Computed values

We ran r²SCAN on HSE06 geometries on La on Zr's site next to Ta on Zr's site in monoclinic ZrO2 (space group P21/c) (charge -1, spin 1/2, about C1 symmetry, nucleus: Zr with 7 O at 2.05 to 2.27 Å, 3.41 Å from the atom with the most spin) (remark: hardly checked against measurements for such a metal; the isotropic part is numerically unsure by about 3 MHz; the isotropic part lacks core polarization; in a test radical the isotropic part was over 25% off the all-electron value) and found that its isotropic ⁹¹Zr hyperfine coupling a is -10.7 MHz.
When a Mo-on-B substitution in c-boron nitride (charge +1, 2 unpaired electrons) is calculated with HSE06 (partly with r²SCAN force constants) + T-matrix (remark: not checked against measurements; the defect's scattering is probably a little low; a charged defect's resonance can depend on the cell's size; leaves out scattering by the defect's spin or reorientation; from a small supercell, whose images affect the defect strongly), the lowest resonant phonon-scattering frequency (sharp or broad, from the scattering phase shifts) is 4.5 THz.